Simulation summary

* Sc(0001) on O-ended PtCoO2(01−11) (delafossite structure): r2SCAN+rVV10 (remark: this method failed its lab check) work of separation W_sep 5.20 J/m2, work of adhesion Wad (at most 2γ_metal) 3.00 J/m2, θc 0 degrees
* orthorhombic AlInN2 (010) [wurtzite (10-10)] grown on stannite-type Ag2ZnSnS4 (001): r2SCAN+rVV10 work of separation W_sep 1.05 J/m2, closest atomic contact across the interface 2.15 Å, potential step due to the interface dipole -0.03 eV
* Fddd InOF(100) on I-42d MgSiAs2(110): r2SCAN+rVV10 work of separation W_sep 2.18 J/m2, closest atomic contact across the interface 1.68 Å, potential step due to the interface dipole 0.77 eV
* cubic TiW (100) [bcc (100)] grown on monoclinic TaTe2 (20-1): r2SCAN+rVV10 work of separation W_sep 1.99 J/m2, closest atomic contact across the interface 2.70 Å, contact potential across the interface -1.14 eV